First-principles data

DFT (PBEsol) run on CsRbTeF6 in P3, neutral vacancy on the F sublattice (V_F) (4-fold site), 27-atom supercell, referenced to the pure elements finished: E_f = 4.0 eV
rVV10 run on Au3Te6BrCl2 in P1 finished: average volume per atom = 30 A^3/atom
HSE06 hybrid DFT run on ZrSi2-type HfGe2(110), 3.7-Å-thick slab finished: N(E) within ~0.2 eV of EF = 0.351 states/eV per atom
r2SCAN meta-GGA run on LiCeCu2P2 in P-3m1 finished: N(E) within ~0.2 eV of EF = 0.803 states/eV per atom, spin polarisation near the Fermi level = 90.60 %, largest single-site spin moment (m_max) = 0.821 μ_B
r2SCAN meta-GGA run on Sc5Ga2N7 in C2/m finished: computed largest energy gap near the Fermi level = 1.101 eV, computed HOMO-LUMO gap = 1.101 eV
HSE06 hybrid DFT run on YCu4Ga in Cmmm finished: N(E) within ~0.4 eV of EF = 0.369 states/eV per atom
PET-OMat-S (machine-learned potential) run on K2TeBr6 in P21/c, I-for-Br substitution (I_Br) (site 2 of 3), on 1 of 24 sublattice sites finished: ΔE_sub = 0.5 eV
MACE-MPA-0 (machine-learned potential) run on PtNi2Te3Se2S in P1 (remark: doubtful: it includes the strain energy of another functional's geometry) finished: ΔHf = -0.3 eV/atom
WC run on ScGaN2 in P3m1, Sn substituting for Ga, 1 in 9 finished: computed largest energy gap near the Fermi level = 1.691 eV, computed HOMO-LUMO gap = 0.000 eV
HSE06 hybrid DFT run on PdAuIn2, (110)-oriented film, ≈12 Å thick, In → Cu substitution at the outermost In sites finished: workfunction = 4.7 eV
r2SCAN+rVV10 run on L12 NbRh3(311), 3.5-Å-thick slab finished: N(E) within ~0.2 eV of EF = 1.374 states/eV per atom
DFT-LDA run on Cr3Rh4 in I4/mmm (remark: doubtful: it includes the strain energy of another functional's geometry) finished: ΔHf = 0.0 eV/atom
r2SCAN meta-GGA run on Ca3Al2Ge4 in C2/m finished: ΔHf = -0.6 eV/atom
r2SCAN meta-GGA run on Sr2HfPt4Ge3 in C222, Ir-for-Pt substitution (Ir_Pt) (site 1 of 3), on 1 of 12 sublattice sites finished: lattice parameter along the a axis = 5.997 Å, cell parameter along the b axis = 6.121 Å, c-axis length = 10.97 Å, mean distance between the dopant and its 4 nearest neighbours = 2.523 Å, per-atom volume change ΔV/V0 = -0.756 %
HSEsol run on MgHg2Zn2Te5(100) in I-4m2, 6.7-Å-thick slab finished: computed band gap = 1.7 eV
r2SCAN meta-GGA run on Ta3Te4(0001) in P63/m, 8.9-Å-thick slab finished: avg. NN distance rNN = 2.728 Å, film thickness (nucleus to nucleus) = 8.092 Å, shortest interatomic distance = 2.645 Å